Simulation summary

At the DD-PBE0 on HSE06 geometries level, interstitial Nb in diamond cubic Si (Fd-3m) (charge +1, spin 1, about C3v symmetry, nucleus: Si with 4 Si at 2.35 to 2.36 Å, 5.95 Å from the atom with the most spin, mean of 6 alike) (remark: sensitive to the k-mesh; the isotropic part lacks core polarization) shows a Fermi-contact hyperfine coupling a for silicon-29 of -3.75 MHz and an anisotropic HF interaction constant b for ²⁹Si (defined by A∥ = a + 2b) of -0.59 MHz.

According to ωB97M-V//ωB97X-D3(BJ), the reaction Ru(CO)3(PH3)⁺(g) → Ru(CO)3⁺(g) + PH3(g) (remark: not checked against measurements; far from the other functionals) has a fragmentation energy at 0 K of 2.00 eV.

At the transition-state theory on ωB97M-V//r2SCAN+rVV10 level, the reaction O-[C3H9Si]* + GaMe3 → O-GaMe2* + [C3H9Si]Me (GaMe3 = trimethylgallium) at a full inhibitor layer of (dimethylamino)trimethylsilane (bound by SiMe3(NMe2) + H* → SiC3H9* + C2H7N; 2.7 per nm²) on a-Al2O3 slab with 7.2 surface OH per nm² (1.11 nm² slab cell, gas phase at 10 Pa) (remark: not checked against measurements; one patch of a glass that a learned potential made; the slab has a lower form; with estimated vibrations) shows a log10 of the forward rate constant from the adsorbed state (s⁻¹) at 250 °C of -6.5.

At the PBE0-D3(BJ) level, the gas-phase reaction GaH2(OtBu) → GaH + tBuOH (remark: not checked against measurements) shows a ΔH(298 K) of reaction of 124.7 kJ/mol and a reaction entropy at 298 K and 1 bar of 144 J/(mol K).

At the r2SCAN ΔSCF level, Mg on the Si site neighboring interstitial K in low quartz (O2Si) (charge -1, atom: O with 1 Si at 1.55 Å, 1 Mg at 1.87 Å and 1 K at 2.82 Å, 1.9 Å from the defect) (remark: such values missed their lab check) shows an O 1s binding energy shift with respect to the pristine bulk of -3.25 eV, an initial-state term of ΔEB(O 1s) (defective minus perfect crystal) of -3.00 eV and a ΔEB(O 1s) due to final-state effects (vs. the pristine host) of -0.25 eV.

At the scalar-relativistic r2SCAN level, a neutral Rh atom interacting with a neutral Ir atom in vacuum (lowest electronic state found, interaction energy divided by the bare nuclear Coulomb repulsion) (remark: not checked against measurements) shows a screening function at r = 0.9 Å of 0.00736 and a screening function at r = 1 Å of 0.00490.

At the r2SCAN+rVV10 with HSE06 band edges level, Bi on P's site in zinc-blende InP (F-43m) (in the growth that favours it most, with chemical potentials relative to the elements of -0.08 eV for Bi and -0.71 eV for P) (remark: not checked against measurements) shows a defect formation energy at the valence band maximum (q = 0) of 0.62 eV, a defect formation energy at the valence band maximum (q = -1) of 3.03 eV and a ΔHf (EF = E_VBM + Eg/2) of 0.62 eV.

At the RPBE ΔSCF on r2SCAN+rVV10 geometries level, a surface O atom (bonded to 3 Ru, and to Ta of the adsorbate; 0.1 Å above the adsorbate-free surface's top heavy atom) beside intact adsorbed TaF5 on Ru(0001)-(2×2) with 0.25 ML of O in hcp sites (adsorbed at an areal density of 0.99/nm²) (remark: its lab check passed, but had no case like this) shows an O 1s binding energy (referenced to the Fermi level, calibrated to one measured line) of 530.64 eV.

At the DFT (r2SCAN) level, an O atom (bonded to 2 In and 1 Ga; 3.06 Å from the defect) at an O vacancy holding one H (charge -1; as H on metal; the missing O was bonded to 2 In and 1 Ga; nearest metals In at 1.8 Å, In at 2.2 Å, Ga at 2.9 Å, Ga at 3.2 Å and Ga at 3.2 Å) in amorphous In-Ga oxide (In:Ga = 2:1) (remark: such values missed their lab check; a learned potential made the glass; it may ionize in a larger cell; metals trap two of the electrons, and in HSE06 such forms are almost never as stable as charge +1) shows a ¹⁷O C_Q of 6.10 MHz and an asymmetry parameter of the nuclear quadrupole interaction of 0.34.

At the DFT (r2SCAN) level, N on O's site in amorphous In-Ga-Zn oxide (In:Ga:Zn = 2:3:1) (at an O site originally bonded to Ga at 1.91 Å, Zn at 1.95 Å, Zn at 1.98 Å, In at 2.20 Å) (remark: a learned potential made the glass; not checked against measurements, and a related check on crystals missed; a single hole may be bound too weakly; one site in one model; includes a lasting rearrangement of the glass) shows a defect correlation energy U_eff of -0.03 eV.

At the r2SCAN+rVV10 level, BF3 adsorption on fluorinated monoclinic HfO2(001), bridging F coverage 7.6 nm⁻² (non-dissociative adsorption, θ = 0.95 nm⁻²) (remark: not checked against measurements; one of several forms of this termination; the surface is metastable, as it has a lower form) shows an E_ads (negative for stable adsorption) of -1.56 eV.

At the r2SCAN+rVV10//rev-vdW-DF2 level, the reaction Rh(CH2CHCH2)3* + O* → Rh(CH2CHCH2)2* + CH2CH(CH2)O* on Rh(211) (remark: the same calculation in rev-vdW-DF2 missed its lab check; a much lower path may exist; only an estimate, as no saddle converged; the slab's lower magnetic state isn't used) shows an activation barrier from reactants adsorbed at infinite separation of 1.27 eV.

At the DFT (r2SCAN) level, Ga interstitial in a-SiBCN with 8% H (averaged over the lowest-energy site in each cell) (remark: not checked against measurements; the glass is a bond-switching model; the guest binds to a flaw of the glass in some cells; a charge between them is left out, as it didn't stay on the guest) shows a transition level (3+/+) above Ev of 0.04 eV.

At the DFT (r2SCAN) level, an O atom (bonded to 2 In and 2 Zn; 3.85 Å from the defect) at an O vacancy (charge +2; the missing O was bonded to 3 In and 2 Zn; nearest metals In at 2.0 Å, In at 2.4 Å, Zn at 2.5 Å, Zn at 2.7 Å and In at 2.7 Å) in amorphous In-Zn-O with In:Zn = 1:1 (remark: not checked against measurements; a learned potential made the glass; without the cell's charged background, about 0.2 eV higher per unit of positive charge; with the core hole its sign may differ) shows an initial-state contribution to the O 1s binding energy shift from the average over O atoms in the defect-free film of 0.10 eV and a ΔEB(O 1s, initial state) with respect to the same site in the defect-free cell of 0.01 eV.

At the HSE06 (partly with r2SCAN force constants) + T-matrix and Boltzmann transport level, Se on the O site in B1 MgO (neutral, defect concentration 1 × 10²⁰ cm⁻³) (remark: the same calculation in r2SCAN missed its lab check) shows a phonon thermal conductivity degradation (T = 300 K) of 31 % and a thermal resistivity increment ΔW (300 K) of 8.1 m K/kW.

According to transition-state theory on CCSD(T)//ωB97M-V with Lindemann falloff, the gas-phase reaction cyclo[CH2CH2CH2CH2CH2CH2] → cyclo[CH2CH2CH2CH2CHCH] + H2 (remark: the same calculation in ωB97M-V missed its lab check on main-group rates) has a base-10 logarithm of the reaction rate constant in s⁻¹ at 300 °C in N2 at 100 Pa of -30.8.